Computed values

Task: estimate the DD-PBE0 on HSE06 geometries result for Cr_Si in beta-silicon nitride (q = +1, S = 1/2, approximate Cs symmetry).
Answer: total chromium spin population 1.18 electrons, total nitrogen spin population -0.21 electrons and total silicon spin population 0.04 electrons

Task: estimate the PBEsol ΔSCF on r2SCAN+rVV10 geometries result for a surface Hf atom (bonded to 7 O, and to O of the adsorbate; 3.3 Å below the adsorbate-free surface's top heavy atom) beside reacted MeSO3H (split into CH3O3S (on Hf) and H (on O)) on amorphous HfO2 surface with OH at an areal density of 6.7 nm⁻² (surface coverage 0.84 nm⁻²) (remark: its lab check passed, but had no case like this; one small patch, and a learned potential made the glass; its calibration, in a metal, may not carry over; other products may be lower; less sure for a transition metal in a compound).
Answer: Hf 4f7/2 core-level binding energy (CLBE, from the surface's pre-adsorption vacuum level, aligned to one measured peak) 20.56 eV

Q: What does rev-vdW-DF2 give for the elementary step PH2* → PH* + H* on β-Mo2N(001) (Mo/N termination) (remark: not checked against measurements; the program warned about an electronic state)?
A: The ΔE_rxn (species adsorbed separately) is -1.21 eV.

Task: estimate the scalar-relativistic LDA result for an isolated neutral Be–Ru atom pair (head-on approach along the lowest potential curve found, at the stated c.m. energy) (remark: not checked against measurements).
Answer: closest-approach distance at 1000 eV 0.354 Å and closest-approach distance at 3000 eV 0.2154 Å

Task: estimate the rev-vdW-DF2 result for the band of the antisymmetric N-C stretch of CH3 bonded to N (mixed with the rock of CH3 bonded to N; one mode per cell) at the reacting site after the step O-H* + O-Hf(C5H5)(NMe2)2* → (O)2Hf(C5H5)(NMe2)* + HNMe2 (earlier: HfCp(NMe2)3 binds at O-H and loses NMe2 as HNMe2) on a-SiO2 with 4.1 surface OH sites per nm² (in-plane cell area of 1.5 nm²) (remark: one small patch, and a learned potential made the glass; the product may have lower forms).
Answer: average length of the stretching bonds 1.470 Å

Task: estimate the r2SCAN meta-GGA result for a Ga atom (bonded to 4 O; 3.46 Å from the defect) at an O vacancy holding two H (charge +2; as one H on metal and a hydroxyl; the missing O was bonded to 1 In, 1 Ga and 1 Zn; nearest metals In at 2.0 Å, Ga at 2.0 Å, Zn at 2.5 Å, Zn at 2.9 Å and Ga at 2.9 Å) in melt-quenched amorphous InGaZnO4 (quench rate 3 K/ps) (remark: such values missed their lab check; a learned potential made the glass).
Answer: C_Q (e²qQ/h) of ⁷¹Ga -18.0 MHz and quadrupolar asymmetry 0.20

Q: What does r2SCAN meta-GGA give for Ir (Fm-3m) (under a constant hydrostatic pressure of 4 GPa, in shear on (111) along [11-2], other stresses relaxed, stress and strain counted from the hydrostatic state) (remark: past the first instability in r2SCAN)?
A: The Ir–Ir distance for the most elongated Ir–Ir neighbor pair under 12.2% shear strain is 2.885 Å, the Ir–Ir distance for the most elongated Ir–Ir neighbor pair under 14% shear strain is 2.916 Å, the Ir–Ir distance for the most elongated Ir–Ir neighbor pair under 15.1% shear strain is 2.937 Å and the Ir–Ir distance for the most elongated Ir–Ir neighbor pair under 17.5% shear strain is 2.982 Å.

Q: What does rev-vdW-DF2 give for the reaction SiH2Cl* → SiHCl* + H* on Si-terminated C49-TiSi2(021) (axes a < c < b) (remark: this method missed its lab check; the barrier may be too low, as DFT didn't follow the whole path)?
A: The activation energy from the adsorbed reactant is 0.53 eV.

Q: What does r2SCAN-D4//ωB97X-D3(BJ) give for RuCl4 + CH3OH → Ru(CH3O)Cl3 + HCl (gas-phase protonolysis) (remark: the same calculation in ωB97M-V missed its lab check on activation energies; the saddle lies below the separated products; a ground state's spin is unsure)?
A: The enthalpy of activation at 298 K (singlet pathway, from separated reactants) is 5.2 kJ mol⁻¹.

Q: What does r2SCAN on r2SCAN+rVV10 geometries give for an F atom (in F4S, which has no bond to the surface; bonded to S; accepting an H bond from O; one of 2 alike) of reacted SF6 (split into F4S (with no bond to the surface) and 2 × F (on Si)) on OH/H-terminated Si(100)-(2×1) (one of each per dimer, all OH on the same side of the dimer row) (surface coverage 0.85 nm⁻²) (remark: other products may be lower)?
A: The ground-state partial charge on F from Bader analysis is -0.67 e, the Bader charge of F with the core hole (hole charge included) is 0.02 e, the change in adsorbate Bader electron population from the ground state to the core-hole state (overestimates electron transfer) is 0.14 and the initial-state ΔBE(F 1s) range across like atoms (max − min) is 0.70 eV.

Task: estimate the optB88-vdW//rev-vdW-DF2 result for the dissociation step *BH2N(CH3)2 → *N(CH3)2 + *BH2 on the (111) facet of Mo (remark: the same calculation in rev-vdW-DF2 missed its lab check).
Answer: activation energy from the adsorbed reactant 0.55 eV and transition-state energy referenced to the vapour-phase reactant -1.24 eV

Task: estimate the ωB97M-V//r2SCAN+rVV10 result for the reaction Hf* + 4 F* + 3 CH3SH(g) → Hf vacancy + HfF(SCH3)3(g) + 3 HF(g) at a top Hf atom (originally bonded to 6 F) on HfF4(100) surface (surface area of 1.52 nm² per cell) (remark: r2SCAN+rVV10 missed its lab check on which materials etch).
Answer: energy of the overall reaction per atom removed 6.48 eV

Task: estimate the PBEsol + Boltzmann transport with a constant mean free path result for tetragonal calcium ruthenium phosphide (CaRu2P2) (No. 139) (cell and coordinates from the r²SCAN meta-GGA) (remark: the same calculation in r2SCAN missed its lab check).
Answer: ordinary low-field Hall coefficient R_H for B ∥ a at 295 K (negative for electrons) 2.17 ×10⁻¹⁰ m³/C, weak-field ordinary Hall constant at 295 K for a c-axis field (positive if hole-like) -3.50 ×10⁻¹⁰ m³/C and orientationally averaged weak-field ordinary Hall coefficient at 295 K 0.279 ×10⁻¹⁰ m³/C

Q: What does LAK + Landauer transport give for the asymmetric 52.2° grain boundary (3 -4 0)/(2 -11 10) (Σ75) in CsCl-type IrAl (remark: the same calculation in r2SCAN missed its lab check on pure metals' clean boundaries; a form of nearly equal energy has another resistance; may not be converged)?
A: The ASR (area-specific resistance) is 11.7 fΩ m², the electron reflection coefficient R (mean) is 76.7 % and the ballistic Landauer conductance per unit area is 0.06537 ×10¹⁵ S/m².

Q: What does r2SCAN+rVV10 give for an isolated slab with 6 metal-atom layers built from bulk P42/nmc HfO2 in the (101) orientation (2 Sm on Hf sites and 1 O vacancy per 45 Å² cell, dopants in the innermost layers, clean surfaces, indices of the 3.6 × 3.6 × 5.2 Å bulk cell) (remark: not checked against measurements; the doped film is only metastable; the k-mesh can miss a band edge; 4f levels left out)?
A: The surface ionization potential on the side where the vacuum level lies higher is 7.15 eV, the ionization energy of the surface with the lower vacuum level is 6.70 eV, the E_vac − E_CBM at the surface with the higher vacuum level is 2.91 eV, the electron affinity relative to the lower of the film's two vacuum levels is 2.46 eV and the calculated electronic band gap (counting any surface states) is 4.24 eV.

Q: What does HSE06 on r2SCAN geometries give for an O atom (bonded to 2 In and 1 Ga; 2.80 Å from the defect) at interstitial H (charge -1; as H on metal; nearest metals In at 1.8 Å, Ga at 2.7 Å, In at 2.9 Å, Ga at 3.3 Å and Ga at 3.7 Å) in amorphous In-Ga-Zn-O (In:Ga:Zn = 2:2:1) (remark: such values missed their lab check; a learned potential made the glass; usually not the lowest form at this charge; includes a lasting rearrangement of the glass)?
A: The ¹⁷O quadrupole coupling constant (C_Q) is 4.58 MHz.

Task: estimate the ωB97X-D3(BJ) result for gaseous Sn(OtBu)⁺ (singlet, cation of: (tert-butoxo)tin).
Answer: net atomic charge of tin in the Hirshfeld scheme 0.97 e and Hirshfeld charge on the tert-butoxide ligand 0.03 e

Task: estimate the HSE06 hybrid DFT result for Gd_Ga in zinc-blende gallium arsenide (No. 216) (remark: this charge state isn't settled).
Answer: d_min(Gd–As), q = +2 2.79 Å, displacement of Gd from the lattice site in charge state +2 1.06 Å, d_min(Gd–As), q = 0 2.67 Å and displacement of Gd from the lattice site in charge state 0 1.16 Å

Task: estimate the PBEsol ΔSCF on r2SCAN+rVV10 geometries result for an O atom (in CO; bonded to C) of reacted tricarbonyl(2,3-dimethylbutadiene)ruthenium (split into C8H10O2Ru (on W) and CO (on W)) on pristine tungsten (110) substrate (surface coverage 0.88 nm⁻²) (remark: its lab check passed, but had no case like this; other products may be lower).
Answer: E_B(O 1s) (E_F = 0, calibrated to one experimental line) 531.10 eV

Q: What does binary-encounter-Bethe (BEB) theory on Hartree-Fock orbitals with an ωB97M-V threshold give for gaseous In(vinyl) (name: vinylindium) (remark: not checked against measurements)?
A: The rate coefficient for ionization by electron impact (Maxwell–Boltzmann distribution, k_BT_e = 2 eV) is 8.4e-16 m³/s, the rate coefficient for ionization by electron impact (Maxwell–Boltzmann distribution, k_BT_e = 3 eV) is 4.6e-15 m³/s, the rate coefficient for ionization by electron impact (Maxwell–Boltzmann distribution, k_BT_e = 5 eV) is 2.1e-14 m³/s and the rate coefficient for ionization by electron impact (Maxwell–Boltzmann distribution, k_BT_e = 10 eV) is 8.4e-14 m³/s.

Task: estimate the DD-PBE0 on HSE06 geometries result for As_Al in wurtzite aluminum nitride (No. 186) (charge -1, spin 1/2, about Cs symmetry, nucleus: Al with 4 N at 1.87 to 1.88 Å, 3.2 Å from the atom with the most spin, mean of 2 alike) (remark: this charge is never the stable one; the isotropic part lacks core polarization).
Answer: ²⁷Al Fermi contact coupling A_iso 5.37 MHz and axial hyperfine coupling constant b of ²⁷Al with A∥ = a + 2b 0.59 MHz

Task: estimate the ωB97X-D3(BJ) result for the TS of the ligand exchange ZnCl2(g) + Si2H6(g) → ZnHCl(g) + SiH3SiH2Cl(g) (on the singlet potential energy surface).
Answer: d(Si–Cl) of the forming bond 2.34 Å and Mayer bond order of the developing silicon–chlorine bond 0.65

Task: estimate the PBE0-D3(BJ)//ωB97X-D3(BJ) result for e + OsOCl → Cl + OsO+ + 2e (dissociative ionization, gas phase) (remark: not checked against measurements; a ground state's spin is unsure).
Answer: thermochemical threshold at 0 K 13.35 eV

Task: estimate the optB88-vdW//rev-vdW-DF2 result for the reaction SiHBr* → SiH* + Br* on Si-terminated TaSi2(10-12) (remark: not checked against measurements; the surface itself rearranges).
Answer: ΔE_rxn (species adsorbed separately) -0.29 eV

Q: What does PBEsol at r2SCAN's lattice give for the C_i-Al_Si associate in 4H-silicon carbide (4H polytype, charge +1, Cs symmetry, local vibrational mode: the only one, mainly a stretch of C-C)?
A: The ω_harm is 1789 cm⁻¹.

Task: estimate the r2SCAN-D4/SMD//B3LYP-D4 with no outer waters result for the complexation equilibrium [FeF(H2O)5]²⁺ + F⁻ ⇌ [FeF2(H2O)4]⁺ + H2O in water (remark: the same calculation in ωB97M-V/SMD missed its lab check; the method's mean absolute error on like measurements is 8.8 log units).
Answer: log10 of the association constant at 25 °C 24.2

Task: estimate the BEEF-vdW on rev-vdW-DF2 geometries result for an ordered monolayer of the aminosilane C16H21NSi (O-H* + R-SiMe2(NMe2) → O-SiMe2R* + HNMe2, R = biphenyl-4-yl) on hydroxylated (0001) surface of α-Al2O3 with a bridging OH coverage of 15.3 per nm² (surface density 2.04 molecules per nm², 2 in each cell) (remark: this kind of calculation missed its lab check; such changes were mostly too negative).
Answer: work function shift relative to the uncoated surface, from the vacuum potential step in the absence of band bending 0.51 eV

Q: What does rev-vdW-DF2 give for W in place of one Co atom 0.9 Å below the Co/Si-terminated CoSi(100) surface?
A: The vertical position of W above the clean surface's outermost atoms is -0.63 Å, the W displacement from the ideal lattice site is 0.27 Å, the distance between W and the closest Si atom is 2.47 Å, the distance between W and the closest Co atom is 2.68 Å, the W Bader charge is 0.24 e and the maximum host-atom displacement is 0.39 Å.

Task: estimate the RPBE//r2SCAN+rVV10 result for the removal of one surface atom as H2O(g) on initially bare rutile TiO2(110), after adsorbing 5.2 HF per nm² (1.15 nm² cell) (remark: not checked against measurements; a rebuilt layer, which a real surface needn't reach; an upper bound; sensitive to the slab's thickness).
Answer: lowest removal energy found among the sites, with any ligands supplied by the surface 0.39 eV

Q: What does RPBE//r2SCAN+rVV10 give for the reaction Sn* + SiF4(g) → [1 Si in Sn's place]* + SnF4(g) at a top Sn atom (originally bonded to 5 O) on bare rutile SnO2(110) (1.29 nm² cell) (remark: not checked against measurements; sensitive to the slab's thickness)?
A: The ΔE of the conversion reaction is 2.13 eV.

Q: What does PBEsol (partly with r2SCAN force constants) + T-matrix and Boltzmann transport give for F_P in zinc-blende boron phosphide (charge state +1, 1 unpaired electron, off-center F, free-carrier scattering neglected, defect concentration 1×10²⁰ cm⁻³) (remark: the same calculation in r2SCAN missed its lab check on dopants that give free carriers; leaves out scattering by the defect's spin or reorientation; from a small supercell, whose images affect the defect strongly)?
A: The relative lowering of the 300 K lattice thermal conductivity is 74 % and the Δ(1/κ) at 300 K is 5.8 m K/kW.

Task: estimate the scalar-relativistic ωB97M-V result for an isolated neutral Tl–Bi atom pair (head-on approach along the lowest potential curve found, at the stated c.m. energy) (remark: not checked against measurements).
Answer: closest-approach distance at 300 eV 1.087 Å, closest-approach distance at 1000 eV 0.825 Å and closest-approach distance at 3000 eV 0.614 Å